Calculated properties

| Crystal | Case | Theory | Remark | Result |
|---|---|---|---|---|
| [Hf(C4H2O4)(OH)2(H2O)5] in aqueous solution | dodecahedral, singlet, ligand bound by 1 carboxyl O; ligand, in any protonation state: maleate | B3LYP-D4/C-PCM with no outer waters | - | O-H bond length of the most positive H 0.973 Å; zero-point energy 558.5 kJ/mol; coordination number of Hf 8 |
| [Ge(H2PO4)(OH)(H2O)] in aqueous solution | trigonal pyramidal, singlet, ligand bound by 1 phosphoryl O, protonated at phosphoryl O ×2; ligand, in any protonation state: phosphate | B3LYP-D4/C-PCM with no outer waters | - | O-H bond length of the most positive H 0.973 Å; zero-point energy 200.3 kJ/mol; coordination number of Ge 3 |
| [Sb(C2H3O2)2(OH)(H2O)] in aqueous solution | seesaw, singlet, ligand bound by 2 carboxyl O; ligand, in any protonation state: acetate | B3LYP-D4/C-PCM with no outer waters | - | O-H bond length of the most positive H 0.971 Å; zero-point energy 362.6 kJ/mol; coordination number of Sb 4 |
| aqueous [Al(C2H4NO2)(H2O)4]²⁺ | octahedral, singlet, ligand bound by 1 amine N and 1 carboxyl O; ligand, in any protonation state: glycinate | B3LYP-D4/C-PCM with no outer waters | - | O-H bond length of the most positive H 0.973 Å; zero-point energy 454.6 kJ/mol; coordination number of Al 6 |
| [Ge(H3SiO4)(H2O)3]⁺ dissolved in water | seesaw, singlet, ligand bound by 1 O, protonated at O ×3; ligand, in any protonation state: silicate | B3LYP-D4/C-PCM with no outer waters | - | O-H bond length of the most positive H 0.973 Å; zero-point energy 320.1 kJ/mol; coordination number of Ge 4 |
| aqueous [Zr(C6H4NO2)(OH)(H2O)5]²⁺ | dodecahedral, singlet, ligand bound by 1 carboxyl O and 1 ring N; ligand, in any protonation state: picolinate | B3LYP-D4/C-PCM with no outer waters | - | O-H bond length of the most positive H 0.972 Å; zero-point energy 610.3 kJ/mol; coordination number of Zr 8 |
| [Cu(NH3)4(H2O)]3+ in water | square-pyramidal, 2S+1 = 1 | B3LYP-D4/C-PCM with no outer waters | - | O-H bond length of the most positive H 0.971 Å; zero-point energy 479.9 kJ/mol; coordination number of Cu 5 |
| [Ga(C6H6NO6)(H2O)2] in aqueous solution | octahedral, singlet, ligand bound by 1 amine N and 3 carboxyl O; ligand, in any protonation state: nitrilotriacetate | B3LYP-D4/C-PCM with no outer waters | - | O-H bond length of the most positive H 0.974 Å; zero-point energy 481.1 kJ/mol; coordination number of Ga 6 |
| aqueous [TiF4(OH)(H2O)]²⁻ ion | octahedral structure, 2S + 1 = 2 | B3LYP-D4/C-PCM with no outer waters | - | O-H bond length of the most positive H 0.970 Å; zero-point energy 112.4 kJ/mol; coordination number of Ti 6 |
| WF3(OH)2(H2O)⁻ (aq) | geometry: octahedral, multiplicity: 3 | B3LYP-D4/C-PCM with no outer waters | a species may have a lower form | O-H bond length of the most positive H 0.974 Å; zero-point energy 148.8 kJ/mol; coordination number of W 6 |
| [WCl(OH)3(H2O)2] in aqueous solution | distorted octahedral, triplet | B3LYP-D4/C-PCM with no outer waters | - | O-H bond length of the most positive H 0.974 Å; zero-point energy 234.8 kJ/mol; coordination number of W 6 |
| [Zr(C6H5O3)(OH)(H2O)4]²⁺ complex in water | pentagonal bipyramidal, singlet, ligand bound by 1 carbonyl O and 1 phenolic O; ligand, in any protonation state: maltolate | B3LYP-D4/C-PCM with no outer waters | - | O-H bond length of the most positive H 0.972 Å; zero-point energy 557.3 kJ/mol; coordination number of Zr 7 |